Compound & Case & Theory & Remark & Result \\
\hline
Ir(CH2CHCHCH2)Cp/NH₃ thermal ALD process for Ir on Ir(211) & doses: 10 Pa for 2 s then 100 Pa for 10 s, with 5 s purges & a mean-field microkinetic model on rev-vdW-DF2 (worse than guessing on published processes) & this model missed its lab check; every site acts as a step edge in the model; the precursor already loosens a ligand as it lands; the model has no sink for the precursor's carbon, so any that stays limits growth; self-limited growth & net Ir growth per cycle (400 °C) 6.0 atoms/nm² \\
IrCl(CO)₃/SiH₄ thermal ALD process for IrSi on Si-terminated IrSi(011) (b < a < c) & doses: 10 Pa for 2 s then 100 Pa for 10 s, with 5 s purges & a mean-field microkinetic model on rev-vdW-DF2 (worse than guessing on published processes) & this model missed its lab check; growth from the precursor alone may be false; the model has no sink for the precursor's carbon, so any that stays limits growth; some by-products' volatility is assumed; no growth of IrSi, with solid SiC favoured; that may be false, as this functional puts deposition too far uphill & net Ir growth per cycle (100 °C) 0.00 atoms/nm²; net Si growth per cycle (100 °C) 0.00 atoms/nm²; net Ir growth per cycle (200 °C) 0.061 atoms/nm²; net Si growth per cycle (200 °C) 0.10 atoms/nm² \\